## Y adatom on freestanding 1H-MoS2 (monolayer) with one Mo atom substituted by Re
rev-vdW-DF2 on r2SCAN+rVV10 geometries results
remark: the same calculation in r2SCAN+rVV10 missed its lab check; a lower state that displaces an atom of the sheet isn't counted
binding energy at the most stable site, relative to the free atom (positive = bound): 3.12 eV
lowest-energy-site energy with respect to an adatom on the pristine monolayer: -0.58 eV

## Sr adatom on free-standing single-layer 1H-MoS2 with a 21.8° tilt boundary of 5- and 7-fold rings containing Mo-Mo bonds
rev-vdW-DF2 on r2SCAN+rVV10 geometries results
remark: the same calculation in r2SCAN+rVV10 missed its lab check
binding energy at the most stable site, relative to the free atom (positive = bound): 4.28 eV
saddle-point energy for passing through, measured from the free-atom limit: 2.41 eV
lowest-energy-site energy with respect to an adatom on the pristine monolayer: -2.98 eV
transition-state energy of through-layer migration, adatom on the pristine layer as reference: 3.71 eV

## Cu (Fm-3m), Ta-P pair (Ta on Cu's site and P on Cu's site), 108-site supercell
r²SCAN results
remark: this method missed its lab check on indium's pairs in Cu and Ag
binding energy Eb in the most energetically favorable arrangement identified (positive values indicate attraction): 0.324 eV

## aluminum (Al) (Fm-3m), substitutional Cu-Ti pair (both on Al sites), supercell, N_sites = 108
RPBE on rescaled r2SCAN geometries results
remark: the same calculation in r2SCAN missed its lab check on indium's pairs in Cu and Ag; may not be converged with the k-mesh
binding energy Eb in the most energetically favorable arrangement identified (positive values indicate attraction): 0.029 eV

## Mg adatom on free-standing 1H-MoSe2 monolayer with a MoSe_3 vacancy cut from the upper face, one Mo removed with three of its Se neighbours
HSE06+rVV10 on r2SCAN+rVV10 geometries results
remark: the same calculation in r2SCAN+rVV10 missed its lab check
binding energy at the most stable site, relative to the free atom (positive = bound): 2.82 eV
saddle-point energy for passing through, measured from the free-atom limit: -2.53 eV
lowest-energy-site energy with respect to an adatom on the pristine monolayer: -2.43 eV
transition-state energy of through-layer migration, adatom on the pristine layer as reference: -2.14 eV

## one Ca atom on a free-standing 1H-TaS2 sheet with an O impurity on one S site of the upper surface
r2SCAN+rVV10 on rev-vdW-DF2 geometries results
remark: this method missed its lab check; noisy, as this method makes the sheet falsely magnetic
binding energy at the most stable site, relative to the free atom (positive = bound): 5.69 eV
saddle-point energy for passing through, measured from the free-atom limit: -0.02 eV
lowest-energy-site energy with respect to an adatom on the pristine monolayer: -0.70 eV
transition-state energy of through-layer migration, adatom on the pristine layer as reference: 4.97 eV

## one niobium atom on an unsupported 1H-WS2 monolayer with two neighbouring sulfur vacancies on the upper side
r2SCAN+rVV10 results
remark: this method missed its lab check
binding energy at the most stable site, relative to the free atom (positive = bound): 5.79 eV
saddle-point energy for passing through, measured from the free-atom limit: -1.54 eV
most favorable site energy measured from bulk niobium: 0.97 eV
ΔETS for passing through the sheet (ref. bulk Nb): 5.22 eV
lowest-energy-site energy with respect to an adatom on the pristine monolayer: -3.72 eV
transition-state energy of through-layer migration, adatom on the pristine layer as reference: 0.52 eV

## niobium (Nb) (Im-3m), H-N interstitial pair, supercell of 108 sites, pair distance 3.38 Å, 1 shared host neighbour, H with 4 and N with 6 neighbouring Nb
RPBE on rescaled r2SCAN geometries results
remark: not checked against measurements; the interaction reaches far, so further shells and periodic images may matter
binding energy (positive for attraction): 0.009 eV

## rhodium metal (Rh) (Fm-3m), pair of substitutional ruthenium (replacing rhodium) and interstitial oxygen atoms, 108-site cell, d_pair = 3.19 Å, 2 host neighbors in common, CN(O–Rh) = 4
RPBE on rescaled r2SCAN geometries results
remark: not checked against measurements
binding energy (positive for attraction): -0.062 eV

## silver (Ag) (Fm-3m), substitutional In-Mn pair (both on Ag sites), supercell, N_sites = 108
PBEsol on rescaled r2SCAN geometries results
remark: the same calculation in r2SCAN missed its lab check on indium's pairs in Cu and Ag
binding energy Eb in the most energetically favorable arrangement identified (positive values indicate attraction): 0.001 eV

## Mo (Im-3m), F-S pair (F off-centre on a vacant Mo site and S on Mo's site), 108-site supercell, 2.60 Å apart, on lattice sites 3.15 Å apart, sharing no host neighbours, F beside 4 Mo
r²SCAN results
remark: this method missed its lab check on indium's pairs in Cu and Ag; may include binding to the vacancy beside F
binding energy (positive for attraction): 0.938 eV

## one Ta atom on free-standing pristine monolayer h-BN, at 4% biaxial tension
HSE06+rVV10 on r2SCAN+rVV10 geometries results
remark: the same calculation in r2SCAN+rVV10 missed its lab check
binding energy at the most stable site, relative to the free atom (positive = bound): 1.03 eV
saddle-point energy for passing through, measured from the free-atom limit: 1.98 eV

## ruthenium (Ru) (P63/mmc), pair of substitutional aluminum (replacing ruthenium) and interstitial nitrogen atoms, 96-site cell, d_pair = 1.99 Å, 2 host neighbors in common, CN(N–Ru) = 5
r²SCAN results
remark: not checked against measurements; the interaction reaches far, so further shells and periodic images may matter
binding energy (positive for attraction): 0.410 eV

## In adatom on freestanding 1H-MoS2 (monolayer, ε = 6% biaxial tension) with one S vacancy on each side, nearest to each other
rev-vdW-DF2 on r2SCAN+rVV10 geometries results
remark: the same calculation in r2SCAN+rVV10 missed its lab check
binding energy at the most stable site, relative to the free atom (positive = bound): 2.64 eV
lowest-energy-site energy with respect to an adatom on the pristine monolayer: -0.54 eV

## one Sr atom on a substrate-free GaS single layer with an isolated S vacancy in the uppermost S plane
rev-vdW-DF2 on r2SCAN+rVV10 geometries results
remark: the same calculation in r2SCAN+rVV10 missed its lab check
binding energy at the most stable site, relative to the free atom (positive = bound): 2.51 eV
saddle-point energy for passing through, measured from the free-atom limit: -0.70 eV
lowest-energy-site energy with respect to an adatom on the pristine monolayer: -1.13 eV
transition-state energy of through-layer migration, adatom on the pristine layer as reference: 0.68 eV